Q: What does mBJ give for MgCd2Zn3Te6 in No. 156?
A: The theoretical band gap is 1.9 eV.

Q: What does PBEsol give for Pd4Zn2GaSn in No. 123?
A: The bulk resistivity at room temperature is 17 uOhm cm.